{"formula": "In4GaAl2N7", "sg": "Cm", "case": "Sn substituting for In (site 1 of 4), 1 in 8", "xc": "DFT-LDA", "computed maximum gap around the Fermi energy [eV]": 0.475, "computed occupied-unoccupied gap [eV]": 0.000}
{"formula": "Al8P7As", "sg": "Amm2", "case": "neutral P vacancy (site 2 of 5), 32-atom cell, from the pure elements", "xc": "DFT-LDA", "remark": "doubtful: it includes the strain energy of another functional's geometry", "ΔEf [eV]": 4.33}
{"formula": "ordered Mg0.25Cd0.5Hg0.25Te", "sg": "P3m1", "case": "(11-20)-oriented surface, 11.5 Å thick film", "xc": "DFT (PBEsol)", "ionization potential [eV]": 5.32}
{"formula": "Sr2ZnPAs", "case": "(100) film, about 14 Å thick (on the ordered crystal's own axes), with N for the outermost P", "xc": "HSE06 hybrid DFT", "electron affinity [eV]": 1.89}
{"formula": "Sr3PdCu", "sg": "P21/m", "case": "(100)-oriented surface, 14.1 Å thick film", "xc": "r2SCAN meta-GGA", "computed VBM–CBM gap [eV]": 0.00}
{"formula": "ordered BaAgAs0.5Sb0.5", "sg": "P-6m2", "case": "(11-20)-oriented surface, 7.0 Å thick film", "xc": "HSE06 hybrid DFT", "ionization potential [eV]": 3.93}
{"formula": "Ta4CN", "sg": "C2/m", "case": "(010)-oriented surface, 9.3 Å thick film", "xc": "DFT (PBEsol)", "surface formation energy [J/m^2]": 3.49}
{"formula": "ScV2B6", "sg": "P6/mmm", "case": "(10-10)-oriented surface, 4.5 Å thick film", "xc": "HSE06 hybrid DFT", "remark": "doubtful: it includes the strain energy of another functional's geometry", "surface formation energy [J/m^2]": 4.36}
{"formula": "TaVGa", "sg": "Imma", "xc": "DFT (PBEsol)", "near-Fermi-level density of states (DOS, window half-width ≈ 0.4 eV) [states/eV per atom]": 0.748, "GH [GPa]": 107.7, "Young's modulus (Voigt–Reuss–Hill average) [GPa]": 272.9, "Poisson's ratio from the Hill-averaged bulk and shear moduli": 0.267, "vL (polycrystal) [km/s]": 5.484, "polycrystalline transverse sound velocity [km/s]": 3.093}
{"formula": "LuH2Br", "case": "neutral missing Br atom (VBr) in a sheet, calculated in a cell of 32 atoms", "xc": "r2SCAN meta-GGA", "ionization potential [eV]": 4.21}
{"formula": "ScAgTiS4", "sg": "Imma", "case": "Sb substituting for Ti (SbTi), 1 in every 4 substituted", "xc": "DFT-LDA", "computed occupied-unoccupied gap [eV]": 0.000}
{"formula": "rock salt niobium carbide", "case": "Pt substituting for Nb (PtNb), 1 in every 27 substituted", "xc": "r2SCAN meta-GGA", "remark": "doubtful", "ΔE_sub [eV]": 5.04}